Computed values

[rev-vdW-DF2//r²SCAN+rVV10] amorphous SiO2 bearing 4.1 OH per nm², with adsorbed SiI4, molecular adsorption, coverage 0.69 nm⁻² (remark: the same calculation in r2SCAN+rVV10 missed its lab check; one small patch, and a learned potential made the glass; the surface is metastable, as it has a lower form): E_slab+ads − E_slab − E_ads,free = -0.69 eV
[RPBE-D3//r²SCAN+rVV10] GeH4 on fluorinated m-ZrO2(-111), surface F density 18.0 × 10¹⁴ cm⁻², molecular adsorption, coverage 0.75 nm⁻² (remark: not checked against measurements; the surface is metastable, as it has a lower form): E_slab+ads − E_slab − E_ads,free = -0.20 eV
[r²SCAN+rVV10//rev-vdW-DF2] CH3CHCH2 on Al-terminated θ-CuAl2(001) (remark: the same calculation in rev-vdW-DF2 missed its lab check): chemisorption or physisorption energy (negative if bound) = -1.31 eV, ΔE_form (ref. CH4(g) and H2(g)) = 1.86 eV
[r²SCAN+rVV10//rev-vdW-DF2] RuF4 on the Al-terminated (100) surface of RuAl precovered with 4.7 I/nm², 1.07 nm² surface supercell (remark: the same calculation in rev-vdW-DF2 missed its lab check on clean surfaces): chemisorption or physisorption energy (negative if bound) = -7.14 eV, adsorption energy difference from the bare surface (positive if weaker) = 1.35 eV
[RPBE-D3//r²SCAN+rVV10] dicobalt hexacarbonyl tert-butylacetylene adsorbed on bare bixbyite Y2O3(111), molecular adsorption, coverage 0.52 nm⁻² (remark: not checked against measurements): E_slab+ads − E_slab − E_ads,free = -1.97 eV
[optB88-vdW//rev-vdW-DF2] MoOCl* on Si-terminated t-MoSi2(112) (remark: the same calculation in rev-vdW-DF2 missed its lab check): chemisorption or physisorption energy (negative if bound) = -5.59 eV, E_form using solid Mo and HCl, H2O and H2 gases as references = -2.42 eV
[RPBE//rev-vdW-DF2] F atom adsorbed on Ir(211) at a F precoverage of 5.5 nm⁻², 1.09 nm² surface supercell (remark: the same calculation in rev-vdW-DF2 missed its lab check on clean surfaces): chemisorption or physisorption energy (negative if bound) = -2.99 eV, adsorption energy difference from the bare surface (positive if weaker) = 0.80 eV
[r²SCAN+rVV10//rev-vdW-DF2] Ru(EtCp)(dmpd) adsorbed on Ru(0001) precovered with 3.8 NH per nm², 1.59 nm² cell, dmpd: 2,4-dimethylpentadienyl (remark: the same calculation in rev-vdW-DF2 missed its lab check on clean surfaces): chemisorption or physisorption energy (negative if bound) = -1.23 eV, adsorption energy difference from the bare surface (positive if weaker) = 0.71 eV